Computed values

Compound & Symmetry & Functional & Remark & Mixing enthalpy with respect to I-4 Cd$_5$SeTe$_4$ and I-4 Hg$_5$SeTe$_4$ [meV atom⁻¹] \\
\hline
ordered Cd$_{0.4}$Hg$_{0.6}$Se$_{0.2}$Te$_{0.8}$ & C2, No. 5 & LDA & doubtful: it includes the strain energy of another functional's geometry & 0.555 \\